Compound & Symmetry & Case & Method & Remark & Activation energy of diffusion at a fixed vacancy concentration [eV] \\
\hline
titanium trialuminide & I4/mmm, no. 139 & vacancy-mediated vanadium diffusion, initial configuration V on Al site plus V(Al), ground-state pair has V shifted to the Ti site & r²SCAN & this method missed its lab check; a lower, disordered structure isn't counted; an upper bound & 1.08 \\
Ni2Al3 & P-3m1 & V migration by the vacancy mechanism, on Al's site, paired with a vacancy of Al & PBEsol on r²SCAN geometries & the same calculation in r2SCAN missed its lab check; an upper bound & 0.62 \\
iridium monosilicide & Pnma, no. 62 & vacancy-mediated Hf diffusion, replacing iridium, paired with an iridium vacancy, b the shortest and c the longest axis & optB86b-vdW on r²SCAN geometries & the same calculation in r2SCAN missed its lab check & 2.38 \\
intermetallic ScAl & Pm$\bar{3}$m, no. 221 & vacancy-mediated Sb diffusion, occupying the Sc lattice site, associated with a missing Sc atom & RPBE on r²SCAN geometries & the same calculation in r2SCAN missed its lab check; the whole cell distorts, so it may depend on the cell's size; may not be converged with the cell's size; an upper bound & 0.51 \\
tantalum nitride & P$\bar{6}$2m, no. 189 & vacancy-mediated Fe diffusion, occupying the Ta lattice site, associated with a missing Ta atom & PBEsol on r²SCAN geometries & the same calculation in r2SCAN missed its lab check; may not be converged with the cell's size & 3.87 \\
intermetallic OsAl & Pm$\bar{3}$m, no. 221 & vacancy-mediated Pd diffusion, occupying the Al lattice site, associated with a missing Al atom & optB86b-vdW on r²SCAN geometries & the same calculation in r2SCAN missed its lab check; a lower, disordered structure isn't counted; an upper bound & 3.40 \\
niobium carbide & Fm$\bar{3}$m, no. 225 & vacancy-mediated Si diffusion, occupying the C lattice site, associated with a missing C atom & optB86b-vdW on r²SCAN geometries & the same calculation in r2SCAN missed its lab check & 2.50 \\
intermetallic IrAl & Pm$\bar{3}$m, no. 221 & vacancy-mediated Re diffusion, occupying the Ir lattice site, associated with a missing Ir atom & PBEsol on r²SCAN geometries & the same calculation in r2SCAN missed its lab check; may not be converged with the cell's size; an upper bound & 5.69 \\
nickel monosilicide & Pnma, no. 62 & vacancy-mediated Os diffusion, replacing nickel, paired with a nickel vacancy, b the shortest and c the longest axis & r²SCAN & this method missed its lab check & 3.03 \\
titanium carbide & Fm$\bar{3}$m, no. 225 & vacancy-mediated Fe diffusion, occupying the Ti lattice site, associated with a missing Ti atom & RPBE on r²SCAN geometries & the same calculation in r2SCAN missed its lab check; an upper bound; a lower path may be missing & 5.05 \\
dititanium nitride & P4$_2$/mnm, no. 136 & vacancy-mediated Y diffusion, occupying the Ti lattice site, associated with a missing Ti atom & r²SCAN & this method missed its lab check & 2.10 \\
titanium disilicide & Cmcm, no. 63 & vacancy-mediated Ir diffusion, replacing silicon, paired with a silicon vacancy, with a < c < b & RPBE on r²SCAN geometries & the same calculation in r2SCAN missed its lab check & 1.38 \\
diniobium nitride & P$\bar{3}$1m, no. 162 & vacancy-mediated Sn diffusion, occupying the Nb lattice site, associated with a missing Nb atom & PBEsol on r²SCAN geometries & the same calculation in r2SCAN missed its lab check & 2.93 \\
TaB2 & P6/mmm & Sn migration by the vacancy mechanism, on Ta's site, paired with a vacancy of Ta & PBEsol on r²SCAN geometries & the same calculation in r2SCAN missed its lab check & 4.98 \\
vanadium nitride & P$\bar{6}$m2, no. 187 & vacancy-mediated K diffusion, occupying the V lattice site, associated with a missing V atom & r²SCAN & this method missed its lab check; a structure wasn't relaxed in its final electronic state & 1.65 \\
vanadium aluminum carbide & P6$_3$/mmc, no. 194 & vacancy-mediated Ta diffusion, occupying the Al lattice site, associated with a missing Al atom & PBEsol on r²SCAN geometries & the same calculation in r2SCAN missed its lab check & 1.19 \\